First-principles data

r²SCAN gives Mg9NiAg6 (space group Pm-3m) a net magnetic moment μ of 0.00 μB per atom.